DFT results

O1-NiO2 (space group P-3m1), +3.38% shear strain between [11-20] and [1-100] by PBEsol+DMFT → theoretical bandgap 1.11 eV
NiCoFeV (space group Pmmm), at 3 gigapascals by PBEsol (remark: doubtful: the cells may be in different spin or electronic states, so their differences needn't come from the stated change) → N(E) within ~0.4 eV of E_F 0.737 states/eV per atom, spin polarization near E_F -38.68 %, largest local magnetic moment (spin contribution) 1.679 Bohr magnetons